Task: estimate the r2SCAN on r2SCAN+rVV10 geometries result for one H2 molecule in GeS2 with an amorphous structure (remark: not checked against measurements; a learned potential made the glass; in some cells the top is approximate, as no saddle converged, or one of the path's saddles is unconfirmed, so the barrier may be too low).
Answer: median percolation barrier for permeation through 5 glass cells, each measured from the free gas 0.28 eV and median percolation barrier for diffusion through 5 glass cells, each measured from its deepest site 0.29 eV

Q: What does r2SCAN+rVV10 give for one N2 molecule in amorphous carbon-doped silicon oxide (SiCOH) with a methyl/Si molar ratio of one third (represented by Si30C10O55H30) (static geometry at the minimum-energy site of one simulation cell, centre 3.24 Å from the closest atom of the guest-free glass, closest contact N···H = 2.99 Å) (remark: the glass is a bond-switching model)?
A: The net charge of the molecule from Bader analysis is 0.00 e, the bond distance within the molecule is 1.112 Å, the largest atomic displacement u_max (glass atoms only) is 0.07 Å and the glass-network distortion energy ΔE_dist is 0.00 eV.